First-principles data

| crystal | symmetry | case | functional | remark | result |
|---|---|---|---|---|---|
| orthorhombic BaBiO2I | Pnma, orthorhombic | - | HSE06+D3, of the electrons alone, at long wavelengths | - | refractive index 2.139; birefringence 0.118 |
| trigonal Rb2Mo3O9(TeO3) | P31c, trigonal | (0001) surface plane | r2SCAN | - | surface energy 0.3 J/m² |
| NbV4B6 | Cmmm | - | r2SCAN | - | volume 9 Å³ per atom |
| monoclinic Cr16O23 | P2, monoclinic | - | r²SCAN+U | - | net magnetic moment 0.0 μB per atom |
| orthorhombic MgIn3ON3 | Pmc21, orthorhombic | - | r²SCAN+rVV10 | - | volume 15 Å³ per atom |
| cubic Sc3GaN(210) surface | Pm-3m, cubic | - | r2SCAN | - | work function 3.3 eV |
| AlSi3O2N4H | Amm2 | - | r2SCAN | - | volume 10 Å³ per atom |
| Pb7Bi4Te11Se2 | P-3m1 | - | r²SCAN+rVV10 | - | volume 34 Å³ per atom |
| L21 TmPd2Sn(110) surface | - | - | r2SCAN | - | work function 3.7 eV |
| monoclinic AlSi2ON3 | P21/m, monoclinic | temperature: 300, grain: 20 | r2SCAN | - | lattice thermal conductivity along c at 300 K by the Boltzmann equation in r2SCAN 80.71 W/(m K) |
| tetragonal Mg2Zn2Te3I2 | I-4m2, tetragonal | - | r²SCAN+rVV10 with the gap of HSE06, with independent particles | - | film's extinction coefficient k at 193 nm 1.94; film's refractive index n at 193 nm 2.15 |
| orthorhombic LiBa3Ru2O9 | Cmcm, orthorhombic | - | r2SCAN | the magnetic order is undecided | largest atomic moment 1.13 μB; magnetisation 0.00 T |
| monoclinic ordered MnGe0.25Si0.75(10-1) surface | Pm, monoclinic | - | r2SCAN | - | surface energy 1.4 J/m² |
| tetragonal Fe2CoRh | P4/mmm, tetragonal | - | r2SCAN | - | bulk modulus 199 GPa |
| orthorhombic arsenic oxychloride (AsOCl) | P212121, orthorhombic | (001) surface plane | r²SCAN+D4 | - | surface energy 0.1 J/m² |
| Cs2Rb3NaTa2O8 | R3 | (11-20) surface | r2SCAN | - | surface energy 0.2 J/m² |
| tetragonal KMg2SbP | P4/nmm, tetragonal | - | r2SCAN | - | width of the clear window above the lowest plasmon 0.00 eV; width of the hyperbolic range of photon energy 1.63 eV; chroma C* 28; lightness L* 49; redness a* 27; yellowness b* -7 |
| orthorhombic NaB3C | Pnma, orthorhombic | carriers: electrons | a model fitted to full electron-phonon transport (PBEsol, on bands fitted to HSE06's) | - | peak power factor with electrons 28 μW/(cm K²) |
| 1T-titanium diselenide(0001) surface | P-3m1, trigonal | - | r²SCAN+D4 | - | surface energy 0.1 J/m² |
| cubic Cu(CO)(PF6) | P213, cubic | (100) surface plane | r²SCAN+U+rVV10 | - | surface energy 0.1 J/m² |
| orthorhombic YAg3 | Pmmn, orthorhombic | - | r2SCAN | - | formation energy -0.2 eV per atom |
| monoclinic BaSrY2Al2Ti2O12 | Cm, monoclinic | - | r2SCAN | - | density 5.51 g/cm³; energy above competing phases 66 meV/atom; cohesive energy 6.60 eV/atom |
| orthorhombic silicon monotelluride (SiTe) | Cmc21, orthorhombic | - | HSE06 | - | calculated least direct gap 1.08 eV |
| KAlSb4 | Pnma | - | r²SCAN+rVV10 | - | shear modulus 18 GPa; Young's modulus 44 GPa |